DFT results

r²SCAN+D3(BJ) gives the point defect v(Ga)⁰ (site 1 of 4) in Ga4TeS3 [P3m1, No. 156] (32-atom supercell, elemental reference states) an E_f of 3.12 eV.
PET-OMat-S (machine-learned potential) gives the point defect v(Sr)⁰ in Sr3Ca3As4P2 [P-62m, No. 189] (36-atom supercell, elemental reference states) an E_f of 3.76 eV.
HSE06 hybrid DFT predicts that the point defect v(Sb)⁰ (8-fold site) in RbMg4Sb3 [P4/mmm, No. 123] (32-atom supercell, elemental reference states) (remark: doubtful: it includes the strain energy of another functional's geometry) has an E_f of 3.34 eV.
PET-OMat-S (machine-learned potential) gives the point defect v(Ag)⁰ (next to 9 Ag and 3 Cu) in Ag2CuAl2 [R3m, No. 160] (35-atom supercell, elemental reference states) an E_f of 0.95 eV.
DFT (PBEsol) gives the point defect Mg(i)⁰ in Ba2MgP2 [Ibam, No. 72] (30-atom supercell, elemental reference states) an E_f of 1.26 eV.
HSE06 hybrid DFT predicts that the point defect Cu(As)⁰ (3-fold site) in Sr3Cu2Zn2As4 [P-3m1, No. 164] (33-atom supercell, elemental reference states) (remark: doubtful: it includes the strain energy of another functional's geometry) has an E_f of 4.01 eV.
r2SCAN meta-GGA predicts that a neutral Ge interstitial in KGeCl3 [P-1] (30-atom cell, from the pure elements) has an E_f of 2.28 eV.
optB86b-vdW predicts that the point defect v(La)⁰ in Mg3La3AuIn2 [P31m, No. 157] (27-atom supercell, elemental reference states) (remark: doubtful: it includes the strain energy of another functional's geometry) has an E_f of 3.02 eV.
HSE06 hybrid DFT predicts that the point defect Sn(Se)⁰ (next to 2 Hf and 1 Sn) in a sheet of HfSn2S3Se3 (27-atom supercell, elemental reference states) (remark: doubtful: it includes the strain energy of another functional's geometry) has an E_f of 2.33 eV.
DFT (PBEsol) gives the point defect Al(Sc)⁰ (site 2 of 2) in YSc3Al2N6 [C2/m, No. 12] (36-atom supercell, elemental reference states) (remark: doubtful: the cell isn't fully relaxed) an E_f of 2.04 eV.
r2SCAN meta-GGA predicts that the point defect v(La)⁰ in La2MnAuN [P4/mmm, No. 123] (30-atom supercell, elemental reference states) has an E_f of 2.76 eV.
N12 gives the point defect v(I)⁰ in ZrCl2I2 [P2/c, No. 13] (30-atom supercell, elemental reference states) (remark: doubtful: it includes the strain energy of another functional's geometry) an E_f of 1.63 eV.